gaseous Ta(NtBu)F2, name: (tert-butylimido)difluorotantalum / ωB97X-D3(BJ) / E_ZPE: 3.561 eV
gaseous Ru(NH2)2, name: diamidoruthenium / ωB97X-D3(BJ) (remark: a ground state's spin is unsure) / E_ZPE: 1.396 eV / lowest harmonic wavenumber ν̃_min: 148 cm⁻¹ / highest normal-mode frequency (harmonic): 3610 cm⁻¹
gaseous ZnCl(NSi2H6)⁻, doublet, anion of: chloro(disilylamido)zinc / ωB97X-D3(BJ) / E_ZPE: 1.551 eV
gaseous PH2(iPr), name: isopropylphosphine / ωB97X-D3(BJ) / E_ZPE: 3.063 eV
gaseous Ru(allyl)2, name: bis(allyl)ruthenium / ωB97X-D3(BJ) (remark: a ground state's spin is unsure) / E_ZPE: 3.861 eV
gaseous BeI, name: beryllium monoiodide / ωB97X-D3(BJ) / E_ZPE: 0.039 eV / vibrational frequency (harmonic): 622 cm⁻¹
gaseous MnCl3, name: manganese trichloride / ωB97X-D3(BJ) / E_ZPE: 0.102 eV
gaseous Ti(NHMe)4⁻, doublet, anion of: tetrakis(methylamido)titanium / ωB97X-D3(BJ) / E_ZPE: 5.738 eV
gaseous GaMe2(OMe), name: methoxodimethylgallium / ωB97X-D3(BJ) / E_ZPE: 3.093 eV
gaseous Mo(iPrCp)2H2⁺, doublet, cation of: dihydridobis(isopropylcyclopentadienyl)molybdenum / ωB97X-D3(BJ) / E_ZPE: 9.762 eV
gaseous SnOBr2⁺, doublet, cation of: dibromooxotin / ωB97X-D3(BJ) / E_ZPE: 0.100 eV
gaseous ZnMe(NHtBu)⁻, doublet, anion of: (tert-butylamido)(methyl)zinc / ωB97X-D3(BJ) (remark: the ion is at best metastable) / E_ZPE: 4.667 eV
gaseous TiCl3(acac), name: (acetylacetonato)trichlorotitanium / ωB97X-D3(BJ) / E_ZPE: 3.218 eV
gaseous LiBr⁺, doublet, cation of: lithium bromide / ωB97X-D3(BJ) / E_ZPE: 0.020 eV / vibrational frequency (harmonic): 329 cm⁻¹
gaseous MgCl(OiPr), name: chloro(isopropoxo)magnesium / ωB97X-D3(BJ) / E_ZPE: 2.712 eV
gaseous ZrCl(NH2)2⁻, singlet, anion of: diamidochlorozirconium / ωB97X-D3(BJ) / E_ZPE: 1.292 eV / lowest harmonic wavenumber ν̃_min: 53 cm⁻¹ / highest normal-mode frequency (harmonic): 3660 cm⁻¹
gaseous LaCp3⁺, doublet, cation of: tris(cyclopentadienyl)lanthanum / ωB97X-D3(BJ) / E_ZPE: 6.848 eV
gaseous SiF2(OH)⁺, singlet, cation of: difluoro(hydroxo)silicon / ωB97X-D3(BJ) / E_ZPE: 0.566 eV / lowest harmonic wavenumber ν̃_min: 300 cm⁻¹ / highest normal-mode frequency (harmonic): 3812 cm⁻¹
gaseous MoH2, name: molybdenum dihydride / ωB97X-D3(BJ) / E_ZPE: 0.264 eV
gaseous MnH2⁻, quintet, anion of: manganese dihydride / ωB97X-D3(BJ) / E_ZPE: 0.231 eV
gaseous WFCl2⁺, triplet, cation of: dichlorofluorotungsten / ωB97X-D3(BJ) (remark: a ground state's spin is unsure) / E_ZPE: 0.125 eV
gaseous Si(OMe)(OEt)⁻, doublet, anion of: ethoxo(methoxo)silicon / ωB97X-D3(BJ) (remark: more diffuse functions might bind the anion more; the ion is at best metastable) / E_ZPE: 3.041 eV
gaseous CrO2Br⁺, singlet, cation of: bromodioxochromium / ωB97X-D3(BJ) (remark: a ground state's spin is unsure) / E_ZPE: 0.227 eV
gaseous SiMe3(acac)⁻, doublet, anion of: (acetylacetonato)trimethylsilane / ωB97X-D3(BJ) / E_ZPE: 6.035 eV
gaseous SnCp2, name: bis(cyclopentadienyl)tin / ωB97X-D3(BJ) / E_ZPE: 4.545 eV
gaseous SnCl2(AsH3)⁻, doublet, in loosely held pieces, anion of: (arsine)dichlorotin / ωB97X-D3(BJ) / E_ZPE: 0.680 eV / lowest harmonic wavenumber ν̃_min: 32 cm⁻¹ / highest normal-mode frequency (harmonic): 2300 cm⁻¹
gaseous Mo(CO)5, name: pentacarbonylmolybdenum / ωB97X-D3(BJ) / E_ZPE: 1.131 eV
gaseous IrMeCl2, name: dichloro(methyl)iridium / ωB97X-D3(BJ) / E_ZPE: 1.062 eV / lowest harmonic wavenumber ν̃_min: 93 cm⁻¹ / highest normal-mode frequency (harmonic): 3185 cm⁻¹
gaseous ZrMeF⁻, doublet, anion of: fluoro(methyl)zirconium / ωB97X-D3(BJ) / E_ZPE: 0.921 eV / lowest harmonic wavenumber ν̃_min: 89 cm⁻¹ / highest normal-mode frequency (harmonic): 3098 cm⁻¹
gaseous C2H5I, name: iodoethane / ωB97X-D3(BJ) / E_ZPE: 1.801 eV / lowest harmonic wavenumber ν̃_min: 259 cm⁻¹ / highest normal-mode frequency (harmonic): 3194 cm⁻¹
gaseous YF2⁻, singlet, anion of: yttrium difluoride / ωB97X-D3(BJ) / E_ZPE: 0.072 eV
gaseous Al(SiH3)2⁻, singlet, anion of: bis(silyl)aluminium / ωB97X-D3(BJ) / E_ZPE: 1.282 eV